Formula  Symmetry  Case  Functional  Remark  Ballistic conductance [G₀]  Ballistic conductance per cross-sectional area [×10¹⁵ S/m²]  Ratio to the bulk's ballistic conductance per area  Ratio to the bulk's conductivity (at the same constant relaxation time)
Cu$_{2}$Al$_{3}$  P$\bar{3}$m1, No. 164  unsupported nanowire of diameter 0.48 nm with its axis along [10$\bar{1}$0], made, 9-atom Al$_{5}$Cu$_{4}$ repeat unit, axial transport at 300 K  r2SCAN  not checked against measurements; partly reconstructed from the ideal cut  2.00  0.842  1.51  1.16